crystal  symmetry  theory  remark  result
Ru-W-Pt-Al compound RuWPtAl  F-43m, no. 216  HSE  doubtful: it includes the strain energy of another functional's geometry  formation energy from the elements -0.01 eV atom⁻¹
LaMnOTe2  C2/m, no. 12  r²SCAN  -  magnetic moment 0.83 Bohr magnetons per atom
ordered In0.8Ga0.2P0.6As0.4  Cm, no. 8  B1WC  -  calculated VBM–CBM gap 1.07 eV
Ti2CrIr2CuGa2  P-4m2, no. 115  r²SCAN  -  DOS within ~0.2 eV of EF 0.425 states/eV per atom; spin polarisation near the Fermi level -26.11 %; highest spin magnetic moment among all atomic sites 2.239 μB